First-principles data

Ga2Co3 [P4/mmm]
functional: r2SCAN
mean energy for a set of vacant lattice sites: 0.21 eV

AlFeCo2 [Fm-3m]
functional: r2SCAN
mean energy for a set of vacant lattice sites: 1.89 eV

Al3U2Si [R-3m]
functional: r2SCAN
mean energy for a set of vacant lattice sites: 1.70 eV

Cu3Pt2 [R-3m]
functional: r2SCAN
mean energy for a set of vacant lattice sites: 1.12 eV

Co15Fe2Y2 [R-3m]
functional: r2SCAN
mean energy for a set of vacant lattice sites: 1.81 eV

NiCa3Sr [P-1]
functional: r²SCAN+rVV10
mean energy for a set of vacant lattice sites: 1.04 eV

Al2Co [Fm-3m]
functional: r2SCAN
mean energy for a set of vacant lattice sites: 1.61 eV

Sr2Ag6In [P-3m1]
functional: r2SCAN
mean energy for a set of vacant lattice sites: 0.79 eV